Q: What does r2SCAN give for LiP (lithium monophosphide) (No. 14)?
A: The formation enthalpy is -0.61 eV atom⁻¹.

Task: estimate the r2SCAN result for PtSe2 (platinum diselenide) (No. 205).
Answer: formation enthalpy -0.21 eV atom⁻¹

Task: estimate the OFR2 result for Cs8Rb2KNaAs4 (No. 44) (remark: doubtful: it includes the strain energy of another functional's geometry).
Answer: formation enthalpy -0.37 eV atom⁻¹

Q: What does SevenNet-0+D3(BJ) (machine-learned potential) give for Al2Se2S3 (No. 12)?
A: The formation enthalpy is -0.65 eV atom⁻¹.

Task: estimate the OFR2 result for PtAu4 (No. 87) (remark: doubtful: it includes the strain energy of another functional's geometry).
Answer: formation enthalpy 0.02 eV atom⁻¹

Task: estimate the mBEEF result for NiCu3 (No. 123) (remark: doubtful: it includes the strain energy of another functional's geometry).
Answer: formation enthalpy 0.03 eV atom⁻¹

Q: What does r2SCAN give for La2CuAl6Si4 (R-3m)?
A: The formation enthalpy is -0.41 eV atom⁻¹.

Task: estimate the OFR2 result for Zr2NbRh (P4/mmm) (remark: doubtful: it includes the strain energy of another functional's geometry).
Answer: formation enthalpy -0.38 eV atom⁻¹

Task: estimate the PET-OMat-S (machine-learned potential) result for Fe13Co3 (No. 123).
Answer: formation enthalpy -0.03 eV atom⁻¹

Q: What does vdW-DF2 give for Ti2IrO5 (No. 12) (remark: doubtful: it includes the strain energy of another functional's geometry)?
A: The formation enthalpy is -2.39 eV atom⁻¹.

Task: estimate the HSE06+D3(BJ) result for a two-dimensional crystal of In2Sb4Se4Te5 (No. 8) (1 layer thick) (remark: doubtful: it includes the strain energy of another functional's geometry).
Answer: formation enthalpy -0.15 eV atom⁻¹

Task: estimate the AM05 result for Hf2Ta4SiGe3 (No. 38) (remark: doubtful: it includes the strain energy of another functional's geometry).
Answer: formation enthalpy -0.56 eV atom⁻¹

Q: What does N12 give for AgCuIn2Te4 (No. 121)?
A: The formation enthalpy is -0.22 eV atom⁻¹.

Q: What does r2SCAN give for HfCu2Si2 (I4/mmm)?
A: The formation enthalpy is -0.40 eV atom⁻¹.

Task: estimate the r2SCAN result for Co8Al3B (P422).
Answer: formation enthalpy 0.03 eV atom⁻¹

Q: What does r2SCAN give for Y2Lu2As2SbBi (No. 10)?
A: The formation enthalpy is -1.44 eV atom⁻¹.

Task: estimate the PET-OMat-S (machine-learned potential) result for Hf4Zr2CN5 (No. 12).
Answer: formation enthalpy -1.70 eV atom⁻¹

Q: What does HSE06 give for MnCo3Ga4 (No. 123) (remark: doubtful: it includes the strain energy of another functional's geometry)?
A: The formation enthalpy is -0.09 eV atom⁻¹.

Q: What does r2SCAN+rVV10 give for TaTiNb4Ge4 (No. 83) (remark: doubtful: it includes the strain energy of another functional's geometry)?
A: The formation enthalpy is -0.57 eV atom⁻¹.

Task: estimate the MACE-MPA-0 (machine-learned potential) result for CrPd5Ru3 (No. 44).
Answer: formation enthalpy 0.15 eV atom⁻¹

Task: estimate the PBEsol result for NaCu3ZrTe2S2 (No. 35).
Answer: formation enthalpy -0.62 eV atom⁻¹

Task: estimate the MACE-MPA-0 (machine-learned potential) result for NaLi3NpO5 (Cm).
Answer: formation enthalpy -2.48 eV atom⁻¹

Task: estimate the LDA result for Cs6AgAuO2 (No. 187) (remark: doubtful: it includes the strain energy of another functional's geometry).
Answer: formation enthalpy -0.76 eV atom⁻¹

Task: estimate the LDA result for BeZn2S3 (Imm2) (remark: doubtful: it includes the strain energy of another functional's geometry).
Answer: formation enthalpy -0.98 eV atom⁻¹